Simulation summary

Compound	Symmetry	System	Functional	Remark	Result
amorphous phase of InGaZnO$_4$ (3 K/ps quench)	-	O atom (neighbours Ga at 1.85 Å (which has 4 O), In at 2.02 Å (5 O), In at 2.13 Å (5 O)), pristine, quenched model 8	r2SCAN ΔSCF	not checked against measurements; a learned potential made the glass	O 1s chemical shift in binding energy, referenced to the average of all O sites in the defect-free film 0.35 eV
a-TiO$_2$ slab with 4.1 surface OH per nm²	-	reaction C6H11O* + H2 → C6H12O + H* at a full inhibitor layer of 3-hexyne (bound by hexyne + H* → C6H11*; 2.7 per nm²), 1.46 nm² surface unit cell	optB88-vdW//r2SCAN+rVV10	r2SCAN+rVV10 missed its lab check on layers' densities and losses; one patch of a glass that a learned potential made	E$_a$ from the adsorbed state 1.64 eV; transition-state energy referenced to the reactants at infinite separation 1.54 eV; ΔE$_r$ for forming the adsorbed products from the non-interacting reactants 1.27 eV; E(separated products) − E(separated reactants) 2.37 eV; desorption energy E$_{des}$ of the gas-phase product 1.10 eV
PtSi	Pnma, orthorhombic	isolated 1.19 nm thick (001) slab, 16-atomic-layer slab, both surfaces Si-terminated, unrelaxed spacing of 0.66 Å to the subsurface Pt layer, T = 300 K, transport along [010]	PBEsol + non-self-consistent spin-orbit coupling on rescaled r2SCAN geometries	not checked against measurements	ballistic Landauer conductance per width 7.12 G₀/nm; Sharvin conductance per unit cross section G$_{Sh}$/A 0.465 ×10¹⁵ S/m²; bulk-normalized ballistic conductance per area 1.14; electrical conductivity normalized to the bulk value for the same constant relaxation time 0.996
HfGa	Pbcm, orthorhombic	crystal structure from r²SCAN, lattice constants ordered c < b < a	r2SCAN	-	ballistic conductance per unit area across the (111) plane 0.294 ×10¹⁵ S/m²